Co [P63/mmc], interstitial C, ferromagnetic, most stable site, C next to 6 Co, C taken from CH4 with release of H2 by RPBE (remark: this method missed its lab check on heats of solution) -> solution energy (without zero-point energy) 2.19 eV, solution energy (with zero-point energy) 1.66 eV
an extra Bi atom in amorphous Hf41Si11N48, relaxed from the largest voids, mean over sites by RPBE on r2SCAN geometries (remark: not checked against measurements; a learned potential made the glass) -> solution energy (against bulk Bi) 2.18 eV
NTa2 [P-31m], P_i center, energetically preferred kick-out site, P on the N site with the N atom pushed off-lattice, P coordinated by 6 Ta, P2 molecule as P source by r²SCAN (remark: not checked against measurements; the lowest interstitial has a host atom off its site, which may take a high barrier to reach; in the undisturbed crystal it would dissolve less, bind to vacancies more strongly and perhaps move faster) -> solution energy (without zero-point energy) 1.36 eV, solution energy (with zero-point energy) 1.42 eV
N3Nb4 [I4/mmm], Fe_Nb center, lowest-energy inequivalent site, rich limits bounded by the elemental phases or spontaneous vacancy formation, competing compounds not considered by optB86b-vdW on r2SCAN geometries (remark: not checked against measurements) -> solution energy (Nb-rich, Fe from bulk Fe) 2.22 eV, solution energy (N-rich, Fe from bulk Fe) 0.20 eV
Al3Ni2 [P-3m1], Ru_Ni center, Δμi ≤ 0 and vacancy E_f ≥ 0 as the only bounds on the rich limits, no limits from other compounds by RPBE on r2SCAN geometries (remark: not checked against measurements) -> solution energy (Ni-rich, Ru from bulk Ru) 0.45 eV, solution energy (Al-rich, Ru from bulk Ru) -1.03 eV
CoSi2 [Fm-3m], vanadium-for-cobalt substitution, Δμi ≤ 0 and vacancy E_f ≥ 0 as the only bounds on the rich limits, no limits from other compounds by optB86b-vdW on r2SCAN geometries (remark: not checked against measurements) -> solution energy (Co-rich, V from bulk V) 2.28 eV, solution energy (Si-rich, V from bulk V) 0.94 eV
Al2Au [Fm-3m], W_Au center by r²SCAN (remark: not checked against measurements) -> solution energy (against bulk W and bulk Au) 3.80 eV
AlNi [Pm-3m], Y_Ni center by optB86b-vdW on r2SCAN geometries (remark: not checked against measurements; may not be converged with the cell's size) -> solution energy (against bulk Y and bulk Ni) 3.62 eV
Ag [Fm-3m], Ti_Ag center by PBEsol on r2SCAN geometries (remark: not checked against measurements) -> solution energy (against bulk Ti) 0.16 eV
HfN [Fm-3m], K_Hf center by optB86b-vdW on r2SCAN geometries (remark: not checked against measurements) -> solution energy (against bulk K and bulk Hf) 3.84 eV
NiSi2 [Fm-3m], Pd_Ni center by RPBE on r2SCAN geometries (remark: not checked against measurements) -> solution energy (against bulk Pd and bulk Ni) 0.65 eV
Al3Ti [I4/mmm], Nb_Al center, lowest-energy inequivalent site, rich limits bounded by the elemental phases or spontaneous vacancy formation, competing compounds not considered by PBEsol on r2SCAN geometries (remark: not checked against measurements) -> solution energy (Ti-rich, Nb from bulk Nb) 0.08 eV, solution energy (Al-rich, Nb from bulk Nb) 0.62 eV
Si2Ti [Cmcm], N_i center, ground-state configuration, N adjacent to 3 Si and 2 Ti, N2 gas as the N reservoir by r2SCAN+rVV10 on rescaled r2SCAN geometries (remark: not checked against measurements) -> solution energy (without zero-point energy) 1.02 eV, solution energy (with zero-point energy from r2SCAN) 1.06 eV
a-Ga2O3, one Ne atom, min.-energy site, 1 cell, d(center–nearest atom) = 2.28 Å in pristine glass, min. contact d(Ne···O) = 2.46 Å by rev-vdW-DF2 on r2SCAN+rVV10 geometries (remark: not checked against measurements; a learned potential made the glass; bonds of the glass change) -> solution energy (from the free gas, negative if bound) 0.57 eV
an extra Ru atom in amorphous La2O3, charge +2, Fermi level at mid-gap, mean over cells' lowest sites by PBEsol on r2SCAN geometries (remark: not checked against measurements; a learned potential made the glass; the glass settled further in some cells; this method may prefer other sites) -> solution energy (against bulk Ru) 1.40 eV
NTi [Fm-3m], La_Ti center by PBEsol on r2SCAN geometries (remark: not checked against measurements) -> solution energy (against bulk La and bulk Ti) 5.01 eV
B2Ti [P6/mmm], Ga_i center by RPBE on r2SCAN geometries (remark: not checked against measurements; may not be converged with the cell's size; it pushes an atom of B off its site) -> solution energy (against bulk Ga) 9.13 eV
Si2Ta [P6_222], Os_Ta center by PBEsol on r2SCAN geometries (remark: not checked against measurements) -> solution energy (against bulk Os and bulk Ta) 1.25 eV
Si3Ti5 [P6_3/mcm], Br bound to the Ti vacancy, energetically most favorable Ti site, Br adjacent to 5 Ti and 3 Si, including the cost of creating the vacancy, HBr as Br source with H2 as by-product, elemental Ti reference by r2SCAN+rVV10 on rescaled r2SCAN geometries (remark: not checked against measurements) -> solution energy (without zero-point energy) 2.68 eV, solution energy (with zero-point energy from r2SCAN) 2.68 eV
CMo [P-6m2], Cr_i center by r²SCAN (remark: not checked against measurements) -> solution energy (against bulk Cr) 6.76 eV
N3Ta4 [I4/mmm], Na_Ta center, rocksalt superstructure with ordered vacancies, minimum over the inequivalent sites by RPBE on r2SCAN geometries (remark: not checked against measurements) -> solution energy (against bulk Na and bulk Ta) 0.74 eV
excess Zn atom in non-crystalline Ru72B28, relaxed from the largest voids, site-averaged by r²SCAN (remark: not checked against measurements; a learned potential made the glass) -> solution energy (against bulk Zn) 0.77 eV
Al2Pt [Fm-3m], Pd_Al center, Δμi ≤ 0 and vacancy E_f ≥ 0 as the only bounds on the rich limits, no limits from other compounds by PBEsol on r2SCAN geometries (remark: not checked against measurements) -> solution energy (Pt-rich, Pd from bulk Pd) -0.30 eV, solution energy (Al-rich, Pd from bulk Pd) 1.00 eV
excess Ru atom in non-crystalline GeSe, q = +2, EF = Eg/2 above the VBM, average of the lowest-energy sites of all cells by r²SCAN (remark: not checked against measurements; a learned potential made the glass; the glass settled further in some cells) -> solution energy (against bulk Ru) 0.00 eV, solution energy (against a free Ru atom) -6.27 eV